Simulation summary

[GGA-PBEsol] bct Sn [I4/mmm, No. 139]: density of states N(E) averaged over approximately EF ± 0.4 eV = 0.559 states/eV per atom